DFT results

monoclinic GeSi₂N₄ (P2₁/m), (001) surface, 13.6 Å thin film | PBEsol+D3 (remark: doubtful: it includes the strain energy of another functional's geometry) | γ_surf 2.3 J m-2
rhombohedral NbS₂ (R3̄m), isolated sheet, N = 4 layers | PBE+D3(BJ) | average distance from each atom to its closest neighbor 2.467 Å | thickness between the outermost atoms 20.97 Å | average layer spacing d_avg 5.952 Å